Within HSE06 on r²SCAN geometries, a Ga atom (bonded to 4 O; 3.90 Å from the defect) at an O vacancy holding one H (charge -1; as H on metal; the missing O was bonded to 3 Ga; nearest metals Ga at 1.5 Å, Ga at 1.7 Å, Ga at 2.1 Å, Zn at 3.6 Å and Ga at 3.6 Å) in amorphous Ga-Zn mixed oxide with a molar Ga-to-Zn ratio of 2:1 (remark: such values missed their lab check; a learned potential made the glass; metals trap two of the electrons) is found to have a gallium-71 quadrupolar coupling C_Q of -18.9 MHz. A Ga atom (bonded to 5 O at 1.84 to 2.25 Å) in amorphous-phase Ga<sub>2</sub>O<sub>3</sub> (defect-free, melt-quenched sample 6) was studied in LAK on r²SCAN geometries (remark: such values missed their lab check; a learned potential made the glass), where its gallium-71 quadrupolar coupling C_Q equals -12.3 MHz. A Ga atom (bonded to 5 O; to 4 O without the defect; 3.85 Å from the defect) at interstitial H (charge -1; as H on metal; nearest metals Zn at 1.7 Å, Zn at 1.9 Å, Zn at 2.5 Å, Zn at 2.8 Å and Zn at 3.1 Å) in a-In–Ga–Zn–O with cation ratio In:Ga:Zn = 2:1:3 was studied in DFT-r2SCAN (remark: such values missed their lab check; a learned potential made the glass; usually not the lowest form at this charge; includes a lasting rearrangement of the glass), where its gallium-71 quadrupolar coupling C_Q equals -7.6 MHz and its quadrupolar asymmetry equals 0.25. A Ga atom (bonded to 5 O; 3.05 Å from the defect) at an O vacancy holding two H (charge +2; as one H on metal and a hydroxyl; the missing O was bonded to 3 Ga; nearest metals Ga at 2.0 Å, Ga at 2.1 Å, Ga at 2.3 Å, Ga at 2.8 Å and Ga at 3.1 Å) in amorphous In-Ga mixed oxide with a molar In-to-Ga ratio of 1:2 was studied in DFT-r2SCAN (remark: such values missed their lab check; a learned potential made the glass), where its gallium-71 quadrupolar coupling C_Q equals -10.9 MHz and its quadrupolar asymmetry equals 0.73. A Ga atom (bonded to 5 O; 3.07 Å from the defect) at interstitial H (charge +1; as a hydroxyl; nearest metals Ga at 2.4 Å, Ga at 2.4 Å, Ga at 2.8 Å, Ga at 3.0 Å and Ga at 3.1 Å) in amorphous Ga-Zn oxide (Ga:Zn = 5:1) was studied in HSE06 on r²SCAN geometries (remark: such values missed their lab check; a learned potential made the glass), where its gallium-71 quadrupolar coupling C_Q equals 9.0 MHz. A Ga atom (bonded to 4 O; to 5 O without the defect; 3.94 Å from the defect) at an O vacancy holding one H (charge +1; as H on metal; the missing O was bonded to 1 Ga and 3 Zn; nearest metals Zn at 2.0 Å, Zn at 2.0 Å, Ga at 2.1 Å, Zn at 2.1 Å and Ga at 3.2 Å) in amorphous Ga-Zn mixed oxide with a molar Ga-to-Zn ratio of 1:1 was studied in DFT-r2SCAN (remark: such values missed their lab check; a learned potential made the glass), where its gallium-71 quadrupolar coupling C_Q equals 32.4 MHz and its quadrupolar asymmetry equals 0.20. A Ga atom (bonded to 4 O and 1 H; to 4 O without the defect; 1.69 Å from the defect) at interstitial H (charge -1; as H on metal; nearest metals Zn at 1.6 Å, Ga at 1.7 Å, Ga at 3.2 Å, Ga at 3.5 Å and Zn at 3.6 Å) in a-In–Ga–Zn–O with cation ratio In:Ga:Zn = 2:3:1 was studied in DFT-r2SCAN (remark: such values missed their lab check; a learned potential made the glass; usually not the lowest form at this charge), where its gallium-71 quadrupolar coupling C_Q equals 16.8 MHz and its quadrupolar asymmetry equals 0.26. A Ga atom (bonded to 4 O; 2.89 Å from the defect) at an O vacancy holding one H (charge +1; as H on metal; the missing O was bonded to 2 Ga and 1 Zn; nearest metals Ga at 1.7 Å, Ga at 2.2 Å, Zn at 2.7 Å, Ga at 2.9 Å and Ga at 3.5 Å) in a-In–Ga–Zn–O with cation ratio In:Ga:Zn = 1:4:1 was studied in LAK on r²SCAN geometries (remark: such values missed their lab check; a learned potential made the glass), where its gallium-71 quadrupolar coupling C_Q equals -17.2 MHz.